DFT results

When the reaction Ti(N(CH3)2)2Cl2* + H* → Ti(N(CH3)2)2Cl* + HCl* on Al-terminated γ-TiAl(110) precovered with 6.6 H per nm² (1.37 nm² of surface per periodic cell) is calculated with RPBE//rev-vdW-DF2 (remark: the layer rearranges into a lower form than its reference; the layer has a lower arrangement that the search missed; only an estimate, as no saddle converged), the barrier height from the separately adsorbed reactants is 1.75 eV.
When Pt(CH2CHCH2)2* + O* → Pt(CH2CHCH2)(CH2CCH2)* + OH* on Pt(111) is calculated with rev-vdW-DF2 (remark: this method missed its lab check), the barrier height from the separately adsorbed reactants is 1.27 eV.
When the reaction NiCp2* + H* → Ni(Cp)* + CpH* on Ni/Si-terminated NiSi(111) precovered with 2.6 H per nm² (1.54 nm² cell) is calculated with optB88-vdW//rev-vdW-DF2 (remark: the same calculation in rev-vdW-DF2 missed its lab check on clean surfaces' barriers; the layer rearranges into a higher form than its reference, and a lower one may exist; the path may rise further; the barrier may be too low, as DFT didn't follow the whole path; only an estimate, as no saddle converged), the barrier height from the separately adsorbed reactants is 1.00 eV.
When the reaction Ru(acac)3* + H* → Ru(acac)2* + Hacac* on Ru(10-15) (Hacac: acetylacetone (enol), acac: acetylacetonate) is calculated with optB88-vdW//rev-vdW-DF2 (remark: the same calculation in rev-vdW-DF2 missed its lab check; the path may rise further; the barrier may be far too high, as the path may not begin at the reactant's lowest pose; only an estimate, as no saddle converged), the barrier height from the separately adsorbed reactants is 0.53 eV.